At the DFT-PBEsol level, the neutral Ba self-interstitial (Ba_{i}) in BaMg4Ge3 [P4/mmm] (32-atom cell, from the pure elements) shows a formation enthalpy of 1.79 eV.
At the DFT-PBEsol level, the CoPt3 (11-20) surface [R-3m] (4.1 Å film) shows a magnetization M of 0.94 μB/atom.
At the DFT-PBEsol level, an Al atom occupying a Zn lattice site (Al_{Zn}) (next to 12 Zn) in TaZn7 [Fm-3m] (1 in 28) (remark: doubtful) shows a near-Fermi-level density of states (DOS, window half-width ≈ 0.4 eV) of 0.328 states/eV per atom.
At the DFT-PBEsol level, a Ta atom occupying a Ti lattice site (Ta_{Ti}) in TiMn2Ge [Fm-3m] (1 in 8) shows a ΔE_sub of 0.51 eV.
According to MACE-MPA-0+D3(BJ) (machine-learned potential), a Sb atom occupying a N lattice site (Sb_{N}) (site 6 of 8) in YScN2 [Pmm2] (1 in 16) has a ΔE_sub of 7.56 eV.
At the MS0 level, the Sr2O5I (1 0 0) surface [C2] (13.6 Å film) (remark: doubtful: it includes the strain energy of another functional's geometry) shows a surface energy of 0.95 J m⁻².
At the DFT (r2SCAN) level, a neutral Fe-on-Pt antisite (next to 8 Fe and 4 Pt) in Fe5Pt3 [Cmmm] (32-atom cell) shows a mean outward NN displacement Δr around the defect of -0.017 angstrom and a maximum displacement of a host atom from its unrelaxed position of 0.044 angstrom.
According to r2SCAN+rVV10, a Cl atom occupying a S lattice site (Cl_{S}) (site 3 of 4) in ordered SnS1.6Se0.4 [P-3m1] (1 in 24) (remark: doubtful) has a ΔE_sub of -0.08 eV.
At the GAM level, the YCuAs2 (1 0 0) surface [I4/mmm] (3.9 Å film) shows a near-Fermi-level density of states (DOS, window half-width ≈ 0.2 eV) of 0.284 states/eV per atom.
At the r2SCAN+SOC level, a sheet of Ti2SbTe2 [R-3m] (3 layers) shows a work function Φ of 4.79 eV.
According to DFT (r2SCAN), a neutral O vacancy (4-fold site) in Cu2MoO5 [C2/m] (32-atom cell) has a total spin moment per cell of 6 μ_B and a largest local spin magnetic moment μ_spin of 0.646 μ_B.
At the DFT (r2SCAN) level, the (10-10) surface of Mn2Co3Ge [P-3m1] (10.4 Å film) shows a theoretical band gap of 0.00 eV.
At the HISS level, CrNi2 [I4/mmm] shows a theoretical band gap of 0.00 eV.
At the DFT-PBEsol level, the (100) surface of NpAsS [P4/nmm] (9.5 Å film) shows a near-Fermi-level density of states (DOS, window half-width ≈ 0.2 eV) of 1.863 states/eV per atom, a spin polarization near EF of 96.02 % and a largest local spin magnetic moment μ_spin of 3.314 μ_B.
According to DFT (r2SCAN), a substitutional Nb atom (Nb_{Sn}) in diamond cubic elemental tin (3.12% Nb) has an a of 6.559 angstrom, an average distance from the dopant site to its 4 nearest neighbors of 2.760 angstrom and a change in average atomic volume of -0.341 %.
According to MACE-MPA-0 (machine-learned potential), Y3Cu2 [Cmmm] has an incompressibility of 48 GPa.